First-principles data

* orthorhombic Zr₂CaTeO₈ (space group Cmmm): r2SCAN meta-GGA me*[100] 0.45 m_0, electron mass parallel to the b-axis 0.69 m_0, effective mass of electrons along the crystallographic c axis 14 m_0
* monoclinic RbCsGeO₂S (space group C2/m): r2SCAN meta-GGA effective mass of electrons at an angle of 4° to the crystallographic c axis 0.31 m_0, effective electron mass at 4° to the a* axis 0.51 m_0, electron mass parallel to the b-axis 0.52 m_0
* rhombohedral InCeTe₂ (space group R3̄m): r2SCAN+rVV10 electron effective mass in the ab plane 10 m_0, effective mass of electrons along the crystallographic c axis 29 m_0
* KNa5Se3 (space group Cmcm): r2SCAN+rVV10 electron mass parallel to the b-axis 0.26 m_0, effective mass of electrons along the crystallographic c axis 0.27 m_0, me*[100] 0.28 m_0
* monoclinic RhSr₂H₇ (space group C2/c): r2SCAN meta-GGA effective mass of electrons at an angle of 4° to the crystallographic c axis 0.92 m_0, effective electron mass at 4° to the a* axis 1.8 m_0, electron mass parallel to the b-axis 3.5 m_0
* rhombohedral AuK₂Rb₃P₂ (space group R3̄m): r2SCAN+rVV10 electron effective mass in the ab plane 0.30 m_0, effective mass of electrons along the crystallographic c axis 0.25 m_0
* KAl3(SO4)2(OH)6 (space group R-3m): r2SCAN meta-GGA electron effective mass in the ab plane 0.53 m_0, effective mass of electrons along the crystallographic c axis 0.47 m_0
* trigonal CrCoAgF₆ (space group P3̄1c): r2SCAN+U electron effective mass in the ab plane 8.4 m_0, effective mass of electrons along the crystallographic c axis 5.5 m_0